Simulation summary

formula & case & method & remark & result \\
\hline
near-interfacial V_O in model 2 of an amorphous SiO$_2$/InGaZnO$_4$ bilayer, both layers amorphous & at a depth of 2.1 Å in amorphous InGaZnO$_4$ from interface 2, with 1 Ga, 2 In and 1 Zn nearest neighbors, E$_F$ = E$_{VBM}$ of a-InGaZnO$_4$, relative to molecular O$_2$ & r²SCAN & one site in one model; not converged with the cell's size; a lower structure may be missing; not checked against measurements & formation energy (charge +2) -0.43 eV \\
O adsorbed on the Ru(0001) surface with 1.9 preadsorbed EtCp ligands per nm² & periodic surface cell of 1.59 square nanometres & r2SCAN+rVV10//rev-vdW-DF2 & the same calculation in rev-vdW-DF2 missed its lab check on clean surfaces & formation energy (against H2O(g) and H2(g)) -0.61 eV \\